According to DFT (r2SCAN), Y2ZnTlBi intermetallic [R3m, No. 160] has a mass density of 8.11 g/cm^3, a cohesive energy Ec of 3.44 eV atom⁻¹ and a DOS(EF) of 0.472 per eV per atom.